Simulation summary

We ran r2SCAN+rVV10 on Sr2Pt4Bi3Sb (P-4m2, #115) and found that its width of hyperbolic range is 0.00 eV and its mean interband ε2 from 800 to 2500 nm is 32. When NaRuCl5 (C2/c) is calculated with DFT-HSE06, the calculated band gap is 1.6 eV. When Cs4IrH6 (R-3c, #167) is calculated with r2SCAN+rVV10, the absorption of a small sphere in water (400 to 700 nm) is 2.3 μm²/μm³ and the absorption of a small sphere in water (700 to 1350 nm) is 14 μm²/μm³. When CaNi5Sn3 (Cmcm, #63) is calculated with DFT-r2SCAN, the interband ε2 (0.5 eV) is 82, the interband ε2 (0.75 eV) is 42, the interband ε2 (1 eV) is 31, the interband ε2 (1.25 eV) is 26, the interband ε2 (1.5 eV) is 20 and the interband ε2 (2 eV) is 14. We ran DFT-r2SCAN on hexagonal CaH2 and found that its gap slope with pressure is 6.5 meV/GPa, its calculated gap slope with log volume is -0.31 eV, its calculated least direct gap slope with log volume is 1.23 eV and its hydrostatic bulk modulus is 47.1 GPa. When Mn2NiSi (I-4m2, #119) is calculated with DFT-r2SCAN, the plasma frequency is 2.90 eV, the rms Fermi velocity is 2.93 ×10⁵ m/s, the resistivity times mean free path is 18.9 ×10⁻¹⁶ Ω m², the lowest plasma frequency is 2.72 eV, the highest plasma frequency is 2.98 eV and the resistivity times mean free path along best axis is 17.7 ×10⁻¹⁶ Ω m². We ran DFT-r2SCAN on Ti6ZnBi2 (P-62m, #189) and found that its quadrupole coupling size (Bi) is 161 MHz and its highest NQR line (Bi) is 26.9 MHz. When Mg4ZnTa3N8 (R-3m) is calculated with DFT-r2SCAN, the plasma frequency is 3.23 eV, the rms Fermi velocity is 5.05 ×10⁵ m/s, the resistivity times mean free path is 24.3 ×10⁻¹⁶ Ω m², the lowest plasma frequency is 2.57 eV, the highest plasma frequency is 3.52 eV and the resistivity times mean free path along best axis is 21.4 ×10⁻¹⁶ Ω m². When SrLa4Y3Te8 (R-3m, #166) is calculated with r2SCAN+rVV10, the permittivity at 633 nm (ε1) is -0.53 and the permittivity at 633 nm (ε2) is 3.2. We ran r2SCAN+U shifted to the HSE06 gap on Mn3O2(BO3) (Pbam) and found that its refractive index at long wavelengths is 2.28, its electronic permittivity is 5.20, its refractive index at 589 nm is 3.22, its birefringence at long wavelengths is 0.413, its birefringence at 589 nm is 1.548 and its onset of direct absorption at 1 per μm is 1.89 eV. We ran DFT-r2SCAN on LiLa(CO3)2 (C2/c) and found that its hole mass (along a) is 4.5 m_e, its hole mass (along b) is 6.8 m_e and its hole mass (normal to the ab plane) is 18 m_e. We ran DFT-HSE06 on Rb2Se2S (Cmc21, #36) and found that its calculated band gap is 1.9 eV. When Sr4Mn3O10 (Cmce) is calculated with DFT-HSE06, the sizes of the largest moments within atomic spheres (Mn) is 2.56 μB. When K3LaU2Te6 (C2/m, #12) is calculated with r2SCAN+rVV10, the electron density of states mass is 1.2 m_e, the effective density of conduction states at 300 K is 3.3e+19 per cm³, the distance to the next conduction band of its spin is 0.00 eV, the hole mass is 41 m_e, the hole density of states mass is 16 m_e and the effective density of valence states at 300 K is 1.6e+21 per cm³. We ran DFT-r2SCAN on antiperovskite La3SnC and found that its absorption of a small sphere in water (400 to 700 nm) is 14 μm²/μm³ and its absorption of a small sphere in water (700 to 1350 nm) is 7.3 μm²/μm³. When (H3O)Nd(SO4)2 (P21/c, #14) is calculated with r2SCAN+rVV10, the electrons per atom (filled shells, Nd 5d) is 1.1, the band centre from the valence band top (filled shells, Nd 5d) is -3.98 eV, the electrons per atom (filled shells, H 1s) is 0.4, the band centre from the valence band top (filled shells, H 1s) is -8.52 eV, the electrons per atom (filled shells, S 3p) is 1.2 and the band centre from the valence band top (filled shells, S 3p) is -6.04 eV. When C20H24N8O6S6 (P-1, #2) is calculated with r2SCAN+rVV10, the volume is 10 Å³/atom. When BaRh3Ge2 (Imma, #74) is calculated with DFT-r2SCAN, the permittivity at 633 nm (ε1) is 1.9 and the permittivity at 633 nm (ε2) is 19. When TlV(SO4)2 (R-3, #148) is calculated with r2SCAN+U, the effective density of valence states at 300 K is 5.9e+20 per cm³, the distance to the next valence band of its spin is 0.10 eV and the distance to the valence top of the other spin is 1.12 eV. When SrCa2SnS4 (P2/m, #10) is calculated with r2SCAN+rVV10, the electrons per atom (filled shells, Sn 5s) is 1.9, the band centre from the valence band top (filled shells, Sn 5s) is -5.20 eV, the electrons per atom (filled shells, Sn 5p) is 1.6, the electrons per atom (filled shells, S 3p) is 5.2 and the band centre from the valence band top (filled shells, S 3p) is -2.45 eV. When LiCoRhF6 (P42nm, #102) is calculated with r2SCAN+U, the nearest neighbours (Rh–F) is 1.98 Å, the nearest neighbours (Li–F) is 2.00 Å and the nearest neighbours (Co–F) is 2.01 Å. We ran DFT-r2SCAN on Tb3Ag3Ga8 (Immm, #71) and found that its absorption of a small sphere in water (400 to 700 nm) is 10 μm²/μm³ and its absorption of a small sphere in water (700 to 1350 nm) is 3.6 μm²/μm³. We ran r2SCAN+rVV10 on Ni2AsSe2 (P63/mmc, #194) and found that its electrons per atom (filled shells, Ni 3d) is 8.7, its band centre from the Fermi level (filled shells, Ni 3d) is -2.50 eV, its electrons per atom (filled shells, As 4s) is 1.7, its band centre from the Fermi level (filled shells, As 4s) is -11.75 eV, its electrons per atom (filled shells, As 4p) is 3.5 and its band centre from the Fermi level (filled shells, As 4p) is -4.53 eV. We ran DFT-r2SCAN on Zn3Al7 (C2/m, #12) and found that its mean Bader basin volume (Zn) is 17.1 Å³ and its mean Bader basin volume (Al) is 15.0 Å³. We ran r2SCAN shifted to the HSE06 gap on NaSeF5 (Pnma) and found that its refractive index at long wavelengths is 1.50, its electronic permittivity is 2.26, its refractive index at 589 nm is 1.52, its birefringence at long wavelengths is 0.111, its birefringence at 589 nm is 0.118 and its Abbe number is 51. We ran DFT-r2SCAN on FeRu2Ir6 (C2/m, #12) and found that its magnetic moment is 0.0 μB/atom. We ran DFT-r2SCAN on Ba2Mg4Ge3Bi (P-4m2) and found that its permittivity at 633 nm (ε1) is 14 and its permittivity at 633 nm (ε2) is 13. When Na2HAsO4 (P21) is calculated with DFT-r2SCAN, the mean Bader basin volume (Na) is 8.7 Å³, the mean Bader basin volume (H) is 1.3 Å³, the mean Bader basin volume (As) is 8.2 Å³ and the mean Bader basin volume (O) is 18.0 Å³. We ran DFT-r2SCAN on Y3Ir2In3 (P-62m, #189) and found that its wavelength (dip in reflectance) is 420 nm and its reflectance (dip in reflectance) is 44 %. We ran DFT-r2SCAN on La2Zn3GaGe4 (P-4m2) and found that its mean Bader charge (La) is 1.55 e, its mean Bader charge (Zn) is 0.03 e, its mean Bader charge (Ga) is -0.08 e and its mean Bader charge (Ge) is -0.78 e. When Pd6AuIn (C2/m, #12) is calculated with DFT-r2SCAN, the permittivity at 633 nm (ε1) is -9.8 and the permittivity at 633 nm (ε2) is 18. We ran r2SCAN+U on Rb3UI2Cl6 (C2/m, #12) and found that its magnetisation is 0.024 T.